Simulation summary

formula, symmetry, case, functional, result
BaPt2InSn, P21/m, "(010) surface, 4.7 Å film", r2SCAN meta-GGA, mean nearest-neighbor separation 2.738 Å; height difference between the highest and lowest nuclei in the film 2.907 Å; minimum atomic pair distance r_min 2.657 Å
RbClF, "I4/mmm, No. 139", "(110)-oriented surface, thickness t = 8.4 Å", HSE06 hybrid DFT, mean nearest-neighbor separation 2.420 Å; height difference between the highest and lowest nuclei in the film 5.993 Å; minimum atomic pair distance r_min 2.025 Å
CdMn2Br6, "P-31m, No. 162", "ultrathin sheet, 1L", r2SCAN+rVV10, mean nearest-neighbor separation 2.699 Å; distance between the outermost atomic planes 3.066 Å; lattice parameter along the a axis 6.730 Å
GaB2P3, "Imm2, No. 44", "(100)-oriented surface, thickness t = 10.1 Å", HSE06 hybrid DFT, mean nearest-neighbor separation 2.014 Å; height difference between the highest and lowest nuclei in the film 9.039 Å; minimum atomic pair distance r_min 1.925 Å
La3GaSi, "P21/m, No. 11", "(010)-oriented surface, thickness t = 4.9 Å", DFT (PBEsol), mean nearest-neighbor separation 2.806 Å; height difference between the highest and lowest nuclei in the film 3.162 Å; minimum atomic pair distance r_min 2.499 Å
B-Ta2O5, C2/c, "(001) surface, 10.7 Å film", HSE06 hybrid DFT, mean nearest-neighbor separation 1.855 Å; height difference between the highest and lowest nuclei in the film 11.89 Å; minimum atomic pair distance r_min 1.727 Å
Hf2AlSi2, "Immm, No. 71", "(100)-oriented surface, thickness t = 7.7 Å", r2SCAN meta-GGA, mean nearest-neighbor separation 2.576 Å; height difference between the highest and lowest nuclei in the film 6.187 Å; minimum atomic pair distance r_min 2.400 Å
Ru2CuAl3, "P4/mmm, No. 123", "(101)-oriented surface, thickness t = 11.4 Å", r2SCAN meta-GGA, mean nearest-neighbor separation 2.497 Å; height difference between the highest and lowest nuclei in the film 10.18 Å; minimum atomic pair distance r_min 2.434 Å
CoV, P63/mmc, "(10-10) surface, 4.1 Å film", DFT (PBEsol), mean nearest-neighbor separation 2.244 Å; height difference between the highest and lowest nuclei in the film 2.688 Å; minimum atomic pair distance r_min 2.209 Å
Fe2Pd6Cu, "Fmmm, No. 69", "(010)-oriented surface, thickness t = 10.9 Å", DFT (PBEsol), mean nearest-neighbor separation 2.561 Å; height difference between the highest and lowest nuclei in the film 8.902 Å; minimum atomic pair distance r_min 2.533 Å
ordered In0.4Ga0.2Al0.4As, "C2, No. 5", "(100)-oriented surface, thickness t = 18.5 Å", r2SCAN meta-GGA, mean nearest-neighbor separation 2.502 Å; height difference between the highest and lowest nuclei in the film 17.52 Å; minimum atomic pair distance r_min 2.400 Å
CaHfO3, "R-3, No. 148", "(11-20)-oriented surface, thickness t = 11.0 Å", HSE06 hybrid DFT, mean nearest-neighbor separation 2.070 Å; height difference between the highest and lowest nuclei in the film 10.09 Å; minimum atomic pair distance r_min 1.957 Å
HfCo2P2, "P-3m1, No. 164", "(10-11)-oriented surface, thickness t = 13.9 Å", r2SCAN meta-GGA, mean nearest-neighbor separation 2.240 Å; height difference between the highest and lowest nuclei in the film 12.35 Å; minimum atomic pair distance r_min 2.100 Å
TaMo5, P-3m1, "(11-20) surface, 8.9 Å film", r2SCAN meta-GGA, mean nearest-neighbor separation 2.669 Å; height difference between the highest and lowest nuclei in the film 6.707 Å; minimum atomic pair distance r_min 2.635 Å
MgNbCo2, -, "thin (110)-oriented layer, thickness ~9 Å, Rh replacing the outermost Co atoms", DFT (PBEsol), mean nearest-neighbor separation 2.548 Å; distance between the outermost atomic planes 7.277 Å; nearest-neighbour separation between a substitutional atom and the host film 2.546 Å
Cs2PbCl6, "P-3m1, No. 164", "(10-10)-oriented surface, thickness t = 18.9 Å", HSE06 hybrid DFT, mean nearest-neighbor separation 2.774 Å; height difference between the highest and lowest nuclei in the film 17.02 Å; minimum atomic pair distance r_min 2.504 Å
Co3Pd2Ni3, "R3m, No. 160", "(11-20)-oriented surface, thickness t = 3.8 Å", r2SCAN meta-GGA, mean nearest-neighbor separation 2.374 Å; height difference between the highest and lowest nuclei in the film 2.785 Å; minimum atomic pair distance r_min 2.169 Å
MgZn2S2Se, "Imm2, No. 44", "(100)-oriented surface, thickness t = 9.7 Å", HSE06 hybrid DFT, mean nearest-neighbor separation 2.354 Å; height difference between the highest and lowest nuclei in the film 8.399 Å; minimum atomic pair distance r_min 2.282 Å
LaIrNi2, "R3m, No. 160", "(11-20)-oriented surface, thickness t = 4.2 Å", r2SCAN meta-GGA, mean nearest-neighbor separation 2.416 Å; height difference between the highest and lowest nuclei in the film 2.073 Å; minimum atomic pair distance r_min 2.349 Å
ordered Mg0.25Zn0.75S0.75Se0.25, "P3m1, No. 156", "(11-20)-oriented surface, thickness t = 7.8 Å", HSE06 hybrid DFT, mean nearest-neighbor separation 2.319 Å; height difference between the highest and lowest nuclei in the film 6.496 Å; minimum atomic pair distance r_min 2.250 Å
Ta3NbV, "C2/m, No. 12", "(010)-oriented surface, thickness t = 9.1 Å", r2SCAN meta-GGA, mean nearest-neighbor separation 2.664 Å; height difference between the highest and lowest nuclei in the film 6.896 Å; minimum atomic pair distance r_min 2.529 Å
Sc2RuBi, "P4/mmm, No. 123", "(110)-oriented surface, thickness t = 6.9 Å", r2SCAN meta-GGA, mean nearest-neighbor separation 2.840 Å; height difference between the highest and lowest nuclei in the film 4.879 Å; minimum atomic pair distance r_min 2.583 Å
Ir3Ni, "P4/mmm, No. 123", "(110)-oriented surface, thickness t = 5.7 Å", r2SCAN meta-GGA, mean nearest-neighbor separation 2.543 Å; height difference between the highest and lowest nuclei in the film 3.674 Å; minimum atomic pair distance r_min 2.494 Å
MoSTe, Pmmn, "sheet, 2 layers", HSE06+D3, mean nearest-neighbor separation 2.483 Å; distance between the outermost atomic planes 10.57 Å; average layer-to-layer distance 6.887 Å